Compound; Symmetry; Functional; Result
Li7TcO6; R3, No. 146; r²SCAN; "nearest-neighbour bond length d(Li–O) 1.86 angstrom; nearest-neighbour bond length d(Tc–O) 1.96 angstrom"
PtCu4Ga; P-3m1, No. 164; r²SCAN; "Cu–Cu nearest-neighbor distance 2.46 angstrom; nearest-neighbour bond length d(Pt–Ga) 2.53 angstrom"
Rh5PtIn6; Cmmm; r²SCAN; "nearest-neighbour bond length d(Rh–In) 2.76 angstrom; nearest-neighbour bond length d(Pt–In) 2.82 angstrom"
Li3MnO4; Pmn21, No. 31; r2SCAN+U; "nearest-neighbour bond length d(Mn–O) 1.69 angstrom; nearest-neighbour bond length d(Li–O) 1.92 angstrom"
WCo8; I4/mmm, No. 139; r²SCAN; "Co–Co nearest-neighbor distance 2.44 angstrom; nearest-neighbour bond length d(W–Co) 2.55 angstrom"
V3Mn4Ge; Pmmm; r²SCAN; "nearest-neighbour bond length d(V–Mn) 2.57 angstrom; nearest-neighbour bond length d(Mn–Ge) 2.61 angstrom"
Y6PdAg5; Cmmm; r²SCAN; "nearest-neighbour bond length d(Y–Pd) 3.06 angstrom; nearest-neighbour bond length d(Y–Ag) 3.09 angstrom"
Ce5Cm3N8; R-3m, No. 166; r²SCAN; "nearest-neighbour bond length d(Ce–N) 2.52 angstrom; dNN(Cm–N) 2.54 angstrom"
LiTaCoGa; F-43m, No. 216; r²SCAN; "nearest-neighbour bond length d(Li–Ga) 2.54 angstrom; nearest-neighbour bond length d(Li–Ta) 2.54 angstrom; nearest-neighbour bond length d(Ta–Co) 2.54 angstrom"
SrYbI2F2; P4mm; r2SCAN+rVV10; "nearest-neighbour bond length d(Yb–F) 2.41 angstrom; nearest-neighbour bond length d(Sr–F) 2.47 angstrom; nearest-neighbour bond length d(Yb–I) 3.29 angstrom; nearest-neighbour bond length d(Sr–I) 3.35 angstrom"
Ca2BiInO6; R-3, No. 148; r²SCAN; "nearest-neighbour bond length d(Bi–O) 2.10 angstrom; nearest-neighbour bond length d(In–O) 2.16 angstrom; nearest-neighbour bond length d(Ca–O) 2.30 angstrom"
C6H5F3N2OS; Pnma, No. 62; r2SCAN+rVV10; nearest-neighbour bond length d(C–S) 1.67 angstrom
Na3Ga3Te2O12 garnet; -; r²SCAN; "nearest-neighbour bond length d(Ga–O) 1.84 angstrom; nearest-neighbour bond length d(Te–O) 1.92 angstrom; nearest-neighbour bond length d(Na–O) 2.39 angstrom"
BiTiS3; Pnma, No. 62; r2SCAN+rVV10; "nearest-neighbour bond length d(Ti–S) 2.38 angstrom; nearest-neighbour bond length d(Bi–S) 2.62 angstrom"
CuPd2Te2; Ibam, No. 72; r²SCAN; "nearest-neighbour bond length d(Cu–Te) 2.67 angstrom; nearest-neighbour bond length d(Pd–Te) 2.70 angstrom"
Y3NiRh2; P4/mmm, No. 123; r²SCAN; "nearest-neighbour bond length d(Y–Ni) 2.93 angstrom; nearest-neighbour bond length d(Y–Rh) 2.95 angstrom"